According to DFT-PBEsol, TaRh₂ in Cmmm, No. 65 (+0.8% biaxial strain parallel to (001)) has an electronic DOS in a window of about ±0.2 eV centered on the Fermi energy of 0.482 states/eV per atom, an energy difference ΔE with respect to the unstrained lattice of 2.199 meV per atom and an average of the two in-plane principal stresses (tension taken as positive) of 3.059 GPa.